Simulation summary

Task: estimate the r²SCAN result for a Zn atom (bonded to 4 O; 2.74 Å from the defect) at interstitial H (charge -1; as a hydroxyl; nearest metals Ga at 2.3 Å, Zn at 2.4 Å, Zn at 2.7 Å, Ga at 2.8 Å and In at 2.9 Å) in low-density non-crystalline InGaZnO₄ (mass density 5.53 g/cm³) (remark: not checked against measurements; a learned potential made the glass; metals trap two of the electrons, and in HSE06 such forms are almost never as stable as charge +1; without the cell's charged background, about 0.2 eV higher per unit of positive charge; with the core hole its sign may differ).
Answer: Zn 1s binding energy shift in the initial-state approximation, relative to the Zn mean in the pristine film 0.12 eV and initial-state contribution to the Zn 1s binding energy shift, referenced to the same atom with no defect present 0.18 eV